Simulation summary

crystal, symmetry, method, average Bader charge of Ti [e], average Bader charge of Cu [e], average Bader charge of Sn [e]
Ti3Cu4Sn4, Immm, DFT (r2SCAN), 1.24, -0.34, -0.59